the reaction Ni(CH2CHCH2)(Cp)* + H* → Ni(CH2CHCH2)* + CpH* on Al/Ni-terminated NiAl(110) was studied in harmonic transition-state theory on r²SCAN+rVV10//rev-vdW-DF2 (remark: the same calculation in rev-vdW-DF2 missed its lab check on barriers; the path may rise further; only an estimate, as no saddle converged), where its log10 of the forward rate constant in site⁻¹ s⁻¹ at 200 °C and unit coverages equals -7.3, its log10 of the forward rate constant in site⁻¹ s⁻¹ at 300 °C and unit coverages equals -3.9, its log10 of the forward rate constant in site⁻¹ s⁻¹ at 400 °C and unit coverages equals -1.5 and its log10 of the site-normalized backward rate constant in s⁻¹ at unit coverages, 300 °C equals -7.5.

Within PBE0-D3(BJ)//ωB97X-D3(BJ), gaseous PhSH (name: benzenethiol) is found to have a vertical ionisation energy (VIE) of 8.19 eV and an adiabatic IE of 8.09 eV.

Within r²SCAN + T-matrix and Boltzmann transport, an As dopant on a B site (As_B) in zincblende BP (charge state +2, free-carrier scattering neglected, defect concentration 1 × 10²⁰ cm⁻³) (remark: this method missed its lab check on dopants that give free carriers) is found to have an avg. phonon-defect scattering rate (ΔIFC only, f = 1.5 THz) of 0.011 ns⁻¹, an avg. phonon-defect scattering rate (ΔIFC only, f = 2 THz) of 0.035 ns⁻¹, an avg. phonon-defect scattering rate (ΔIFC only, f = 3 THz) of 0.20 ns⁻¹, an avg. phonon-defect scattering rate (ΔIFC only, f = 4 THz) of 0.79 ns⁻¹, an avg. phonon-defect scattering rate (ΔIFC only, f = 6 THz) of 8.9 ns⁻¹ and an avg. phonon-defect scattering rate (ΔIFC only, f = 8 THz) of 58 ns⁻¹.

Within r²SCAN ΔSCF on r²SCAN+rVV10 geometries, a surface Ru atom (bonded to 9 Ru, and to N of the adsorbate; 0.1 Å above the adsorbate-free surface's top heavy atom; one of 2 alike) beside the adsorbed product of the step Hf(NMe2)4 → Hf(NMe2)3* + NMe2* on bare Ru(0001) slab (adsorbed at a surface density of 0.99 × 10¹⁴ per cm²) (remark: its lab check passed, but had no case like this; the product may have lower forms) is found to have a Ru 3d5/2 core-electron binding energy (CEBE) from EF on a scale anchored to one measured line of 279.76 eV, a Ru 3d5/2 CLS relative to the substrate component of -0.24 eV, an initial-state contribution to the substrate-referenced ruthenium 3d5/2 binding-energy shift of -0.18 eV and a ΔBE_final(Ru 3d5/2) vs. substrate peak of -0.06 eV.

the reaction AlH3(N(CH3)3)* → AlH2(N(CH3)3)* + H* on Al/Rh-terminated RhAl(110) was studied in rev-vdW-DF2 (remark: this method puts whole depositions too far uphill), where its reaction energy with each species adsorbed separately equals -0.02 eV.

The reaction CCTBA → Co2(CO)5(C6H10)* + CO (CCTBA = dicobalt hexacarbonyl tert-butylacetylene) on amorphous SiO2 with 4.1 OH per nm² (1.45 nm² cell) was studied in r²SCAN+rVV10 (remark: one patch of a glass that a learned potential made; the saddle may be that of another motion; the slab has a lower form), where its Bader charge of the reacting O atom at the transition state equals -1.50 e, its Bader charge of the reacting Co atom at the transition state equals 0.68 e and its Bader charge of the reacting C atom at the transition state equals 1.20 e.

Within CCSD(T)//PBE0-D3(BJ), the gas-phase reaction ZnH(SiMe3) → Zn + SiHMe3 (remark: not checked against measurements) is found to have a heat of reaction at 298 K (ΔH, negative if exothermic) of -14.8 kJ/mol.

Within optB88-vdW//rev-vdW-DF2, the reaction Nb(N(CH3)2)5* → Nb(CH3NCH2)(N(CH3)2)4* + H* on Si-terminated NbSi2(10-12) (remark: the same calculation in rev-vdW-DF2 missed its lab check) is found to have an activation barrier relative to the adsorbed reactant of 0.35 eV and a transition-state energy relative to the gas-phase reactant of -0.83 eV.

the gas-phase reaction SnH3(OEt) → SnH2(OEt) + H was studied in CCSD(T)//PBE0-D3(BJ), where its bond dissociation enthalpy at 298 K equals 313.4 kJ/mol.

The reaction GaMe3 → GaMe2* + Me* (GaMe3 = trimethylgallium) at a full inhibitor layer of aniline (bound by aniline → C6H6N* + ½ H2; 2.6 per nm²) on bare Mo(110) (1.54 nm² cell) was studied in r²SCAN+rVV10 (remark: an unconfirmed saddle; the inhibitors move aside, over an unknown barrier), where its Bader charge of the reacting Ga atom at the transition state equals 0.83 e and its Bader charge of the reacting C atom at the transition state equals -0.64 e.

Within B3LYP-D4/C-PCM, the first intermediate in the aqueous cleavage of the Nb-O bond of NbO(OH)2-ONbO(OH)2 (a cluster model of Nb2O5) by HF2⁻ (3 further explicit waters, etchant at 1 mol/L, a path on which the metal first binds the new group; at this point: with the bond whole and a new group other than water on the metal) is found to have an interatomic distance r(Nb-O) for the bond to the departing group of 1.911 Å, a d(Nb–F) of the new bond of 1.979 Å and an angle θ between the newly formed bond and the bond to the leaving group (LG) of 149 degrees.

Within RPBE//rev-vdW-DF2, the net ALD reaction WBr5(g) + 13/4 SiH2Cl2(g) → WSi2(s) + 13/2 HCl(g) + 5/4 SiBr4(g) (remark: this method missed its lab check, putting depositions too far uphill) is found to have a reaction energy (electronic) of 1.17 eV, a reaction free energy at 200 °C with each gas at 1 bar of -0.75 eV, a reaction free energy at 300 °C with each gas at 1 bar of -1.12 eV and a reaction free energy at 400 °C with each gas at 1 bar of -1.49 eV.

Within RPBE on rescaled rev-vdW-DF2 geometries, Al/Sc-terminated Al3Sc(111) with one Al atom 4.9 Å below the surface replaced by Mg (remark: the same calculation in rev-vdW-DF2 missed its lab check on pure metals) is found to have a substitution energy of Mg for Al relative to bulk Mg and bulk Al of 0.57 eV.

Within r²SCAN+rVV10, rearranged bare β-Ga2O3(010) after HF adsorption to a coverage of 7.3 nm⁻² (1.37 nm² supercell) (remark: a rebuilt layer, which a real surface needn't reach; from a provisional projection) is found to have an average ICOHP of the H-O bonds for added H coordinated to 1 O of -9.10 eV and a ⟨ICOBI⟩(H–O), added H, CN_O = 1 of 0.73.

Ge-doped, O-deficient polar orthorhombic Pca2_1 ZrO2 with Ge on 3.12% of cation sites and uncompensated vacancies on 3.12% of O sites (fully relaxed, one Zr31GeO62 SQS, uniform switching through the tetragonal P4_2/nmc structure) was studied in r²SCAN+rVV10, where its volume per cation at the transition state equals 34.08 Å3 and its theoretical bandgap energy (at the transition state) equals 1.83 eV.

the Ruddlesden-Popper phase Sr5Ti4O13 ((001) film at 0% biaxial strain, space group Ccce, the ideal Ruddlesden-Popper cell's axes a ≤ b) was studied in DFT-LDA (remark: not checked against measurements; functionals disagree on whether it's polar), where its P_ion (formal charges) equals 0.0 μC/cm².